Computed values

Cs3Sm2TbSe6 (C2/m) by r2SCAN+rVV10 -> effective hole mass parallel to a 0.56 m₀, effective hole mass parallel to b 0.57 m₀, hole effective mass perpendicular to the ab plane 3.7 m₀
TiMnP (P-62m) by r²SCAN -> density of electronic states at ε_F 0.49 per eV per atom
FeCrN2 (I-42d) by r²SCAN -> stiffness coefficient c11 250 GPa, stiffness coefficient c12 160 GPa, stiffness coefficient c13 165 GPa, stiffness coefficient c33 254 GPa, stiffness coefficient c44 79.3 GPa, stiffness coefficient c66 71.1 GPa
Y2AuGe3 (Fmmm) by r²SCAN -> yttrium 4d occupation number per atom 2.2, occupied Y 4d band center relative to the Fermi level -2.71 eV, gold 5d occupation number per atom 9.5, occupied Au 5d band center relative to the Fermi level -6.04 eV, germanium 4s occupation number per atom 1.3, occupied Ge 4s band center relative to the Fermi level -9.87 eV